First-principles data

α-Al2O3, Pt in an interstitial position, N↑ − N↓ equivalent to 0 μB at q = 0 and 1 μB at q = -1, higher-lying local minimum at q = 0; hybrid DFT (HSE06) (remark: one charge is never the lowest (negative U)); acceptor level (0/-) above E_v: 6.38 eV; acceptor level (0/-) below E_c: 1.73 eV